When InSb (F-43m) with Be on 3.12% of the In sites (4.5×10²⁰ cm⁻³) (periodic array of neutral dopants, at the undoped r2SCAN+rVV10 lattice, site symmetry -43m) is calculated with r²SCAN (remark: not checked against measurements), the ⟨dNN⟩ around Be is 2.515 Å, the displacement of the Be atom from its ideal lattice site is 0.00 Å and the mean undoped-host bond length at the substitution site is 2.824 Å. We ran r²SCAN on cubic SiC (3C, F-43m) with 6.25% of the silicon atoms replaced by beryllium (3.0×10²¹ cm⁻³) (periodic array of neutral dopants, at the undoped r2SCAN lattice, site symmetry -43m) (remark: not checked against measurements; another form is close in energy, and other methods may prefer it) and found that its ⟨dNN⟩ around Be is 1.906 Å, its displacement of the Be atom from its ideal lattice site is 0.00 Å, its mean undoped-host bond length at the substitution site is 1.887 Å, its ⟨Δa/a⟩ expected on full cell relaxation is -0.118 %, its dopant-induced linear strain normalized to dopant density is -0.39 Å³ and its computed band gap change due to dopant-induced lattice strain alone is -0.002 eV.